First-principles data

formula & symmetry & system & method & remark & result \\
\hline
MgO(111) surface carrying 13.1 bridging OH groups per nm² & - & band of the antisymmetric N-C stretch of CH3 bonded to N (3 modes per cell) at the reacting site after the step O-H* + Hf(NMe2)4 → O-Hf(NMe2)3* + HNMe2, cell covering 0.9 square nanometres & r²SCAN+rVV10 & such values missed their lab check in r2SCAN+rVV10; the product may have lower forms & intensity-weighted mean harmonic frequency 1163 cm⁻¹; harmonic wavenumber after deuteration (H → D) 1169 cm⁻¹ \\
cubic Y$_{2}$O$_{3}$ & - & complex of Y-site Al and O-site N (AlY–NO), charge +2, C1 symmetry, local vibrational mode: the highest of 5, mainly a stretch of O-N & PBEsol at r²SCAN's lattice & its lab check passed, but had no case like this & harmonic vibrational wavenumber 975 cm⁻¹ \\
β-phase Si$_{3}$N$_{4}$ (0001) surface with areal densities of 6.0 NH$_{2}$/nm² and 6.0 NH/nm² & - & band of the wag of NH2 bonded to Hf and Si (mixed with the rock of NH2 bonded to Si; the 3rd highest in wavenumber of 4 such; one mode per cell) at the reacting site after the step N-H* + HfBr4 → N-HfBr3* + HBr, cell covering 1.5 square nanometres & r²SCAN+rVV10 & such values missed their lab check in r2SCAN+rVV10; the product may have lower forms & ω$_{harm}$ 898 cm⁻¹ \\
diamond cubic Si & Fd$\bar{3}$m & complex of an Al substitutional and Li at an interstitial site (Al$_{Si}$–Li$_{i}$), charge 0, C3v symmetry, local vibrational mode: the only one, shared by the defect's Al and Li & RPBE at r²SCAN's lattice & - & harmonic wavenumber for a supercell of 64 lattice sites with single-k-point sampling 540 cm⁻¹ \\
hydroxylated α-Al$_{2}$O$_{3}$(0001) (15.3 bridging OH/nm²) & - & band of the bend of OH bonded to two Al (the higher in wavenumber of 2 such; 2 modes per cell) at the reacting site before the step O-SiMe3* + TiCl4 → O-TiCl3* + SiMe3Cl (earlier: SiMe3(NMe2) binds at O-H and loses NMe2 as HNMe2), cell covering 1.4 square nanometres & r²SCAN+rVV10 & such values missed their lab check in r2SCAN+rVV10 & intensity-weighted mean harmonic frequency 961 cm⁻¹ \\
Mo(110) (clean) & - & band of the antisymmetric deformation of CH3 bonded to Mo and Si (the higher in wavenumber of 2 such; 2 modes per cell) at the reacting site before the step Cl* + SiMe3* → SiMe3Cl (earlier: SiMe3Cl dissociates at its bond to Cl), cell covering 1.1 square nanometres & PBEsol & such values missed their lab check in r2SCAN+rVV10 & intensity-weighted mean harmonic frequency 1403 cm⁻¹ \\
zinc-blende GaSb & F$\bar{4}$3m & complex of a Sb-site vacancy and H at an interstitial site (V$_{Sb}$–H$_{i}$), charge +2, C3v symmetry, local vibrational mode: the highest of 2, mainly a stretch of Ga-H & r2SCAN & - & harmonic vibrational wavenumber 1740 cm⁻¹; harmonic wavenumber for a supercell of 64 lattice sites with single-k-point sampling 1731 cm⁻¹; harmonic frequency with the defect's H replaced by D 1239 cm⁻¹ \\
(101) surface of α-cristobalite SiO$_{2}$ with 4.9 Q³ silanols/nm² & - & band of the Si-O stretch of OH bonded to Hf and Si (one mode per cell) at the reacting site before the step O-HfCl3* + H2O2 → O-HfCl2(OOH)* + HCl (earlier: HfCl4 binds at O-H and loses Cl as HCl), cell covering 1.6 square nanometres & HSE06-D3(BJ) & such values missed their lab check in r2SCAN+rVV10; less sure, as it couples to atoms that were held & ω$_{harm}$ 838 cm⁻¹ \\
2H-MoS$_{2}$ & - & complex of S-site C and Mo-site Re (CS–ReMo), 2H polytype, at the measured lattice, charge +1, Cs symmetry, local vibrational mode: the 3rd highest of 3 & HSE06 & - & harmonic vibrational wavenumber 612 cm⁻¹ \\
amorphous InGaZnO4 with 6.9 OH per nm² & - & band of the bend of OH bonded to Ga (the lower in wavenumber of 2 such; one mode per cell) at the reacting site before the step O-H* + MoO2Cl2 → O-MoO2Cl* + HCl, 1.2 nm² cell & r²SCAN+rVV10 & such values missed their lab check in r2SCAN+rVV10; one small patch, and a learned potential made the glass & ω$_{harm}$ 826 cm⁻¹ \\
Rh(111) (clean) & - & band of the bend of CH bonded to two C and Rh (mixed with the C-C stretch of CH bonded to two C and Rh; the 4th highest in wavenumber of 6 such; 2 modes per cell) at the reacting site before the step C5H5* + H* → CpH (earlier: CpH dissociates at a bond to H), cell covering 1.0 square nanometres & r²SCAN+rVV10 & such values missed their lab check in r2SCAN+rVV10 & intensity-weighted mean harmonic frequency 946 cm⁻¹; harmonic wavenumber after deuteration (H → D) 742 cm⁻¹ \\
orthorhombic HfO$_{2}$ & Pca2$_{1}$ & complex of O-site C and O-site C (CO–CO), charge +4, at a 4-fold site of O, C1 symmetry, local vibrational mode: the 3rd highest of 4 & HSE06 at r²SCAN's lattice & its lab check passed, but had no case like this & harmonic vibrational wavenumber 991 cm⁻¹ \\
zinc-blende ZnSe & F-43m & vacancy of Se next to interstitial H, charge -1, C2v symmetry, local vibrational mode: the 3rd highest of 3, a bend or wag of H across its bonds to Zn and Zn & RPBE at r²SCAN's lattice & the cell may be too small & harmonic wavenumber for a supercell of 64 lattice sites with single-k-point sampling 508 cm⁻¹ \\
Au(111) (clean) & - & band of the antisymmetric N-C stretch of CH3 bonded to N (mixed with the rock of CH3 bonded to N; one mode per cell) at the reacting site after the step SiMe3(NMe2) → SiMe3* + NMe2*, cell covering 1.2 square nanometres & r²SCAN+rVV10 & such values missed their lab check in r2SCAN+rVV10; the real surface's full reconstruction is left out; the product may have lower forms & ω$_{harm}$ 1146 cm⁻¹; harmonic wavenumber after deuteration (H → D) 1132 cm⁻¹ \\
monoclinic ZrO$_{2}$ & - & complex of Zr-site La and Zr-site Si (LaZr–SiZr), charge -1, C1 symmetry, local vibrational mode: the 2nd highest of 3, mainly a stretch of O-Si & RPBE at r²SCAN's lattice & its lab check passed, but had no case like this & harmonic vibrational wavenumber 864 cm⁻¹ \\
alpha-SnO & P4/nmm & F on O's site next to N on O's site, charge 0, C2 symmetry, local vibrational mode: the only one & PBEsol at r²SCAN's lattice & its lab check passed, but had no case like this & harmonic wavenumber for a supercell of 72 lattice sites with single-k-point sampling 546 cm⁻¹ \\
wurtzite BeO & P6$_{3}$mc & complex of O-site F and H at an interstitial site (F$_{O}$–H$_{i}$), charge -2, Cs symmetry, local vibrational mode: the 3rd highest of 3 & RPBE at r²SCAN's lattice & - & harmonic wavenumber for a supercell of 104 lattice sites with single-k-point sampling 1597 cm⁻¹ \\
Ir(111) (clean) & - & band of the skeletal bend at N bonded to two C and two Ir (mixed with the skeletal bend at Ir bonded to 9 Ir and N; the 3rd highest in wavenumber of 3 such; one mode per cell) at the reacting site after the step Hf(NMe2)4 → Hf(NMe2)3* + NMe2*, cell covering 1.0 square nanometres & PBEsol & such values missed their lab check in r2SCAN+rVV10; the product may have lower forms & ω$_{harm}$ 331 cm⁻¹ \\
Ag(111) (clean) & - & band of the symmetric C-H stretch of CH3 bonded to N (2 modes per cell) at the reacting site after the step SiMe3(NMe2) → SiMe3* + NMe2*, cell covering 1.2 square nanometres & PBEsol & such values missed their lab check in r2SCAN+rVV10; the product may have lower forms & intensity-weighted mean harmonic frequency 2828 cm⁻¹ \\
monoclinic Ga$_{2}$O$_{3}$ & - & complex of Ga-site Be and Ga-site Ti (BeGa–TiGa), charge 0, at a 4-fold site of Ga and a 6-fold site of Ga, C1 symmetry, local vibrational mode: the only one & HSE06 at r²SCAN's lattice & its lab check passed, but had no case like this; may lie within the host's longitudinal optical band & harmonic vibrational wavenumber 833 cm⁻¹ \\
clean germanium (100) surface with p(2×2) dimer buckling & - & band of the antisymmetric C-H stretch of CH3 bonded to N (the lower in wavenumber of 2 such; one mode per cell) at the reacting site after the step Hf(NEtMe)4 → Hf(NEtMe)3* + NEtMe*, cell covering 1.3 square nanometres & r²SCAN+rVV10 & the product may have lower forms & ω$_{harm}$ 2982 cm⁻¹; ν$_{anh}$ (Morse estimate) 2850 cm⁻¹; harmonic wavenumber after deuteration (H → D) 2210 cm⁻¹ \\
Ru(0001), with a quarter layer of O in hcp hollows (2×2) & - & band of the up-and-down vibration of H bonded to three Ru (one mode per cell) at the reacting site after the step RuCp2 → C10H9Ru* + H* (RuCp2 dissociates at a C-H bond of a ring), 1.0 nm² cell & rev-vdW-DF2 & such values missed their lab check in r2SCAN+rVV10; the product may have lower forms & ω$_{harm}$ 1184 cm⁻¹ \\
wurtzite GaN & P63mc & As on N's site next to B on Ga's site, charge +2, C1 symmetry, local vibrational mode: the highest of 8 & PBEsol at r²SCAN's lattice & - & harmonic vibrational wavenumber 925 cm⁻¹ \\
cubic In$_{2}$O$_{3}$ & - & complex of In-site Si and interstitial O (Si$_{In}$–O$_{i}$), charge -1, C1 symmetry, local vibrational mode: the 3rd highest of 6 found about its light atoms, mainly a stretch of O-Si & HSE06 at r²SCAN's lattice & its lab check passed, but had no case like this; further local modes may be missing & harmonic vibrational wavenumber 888 cm⁻¹ \\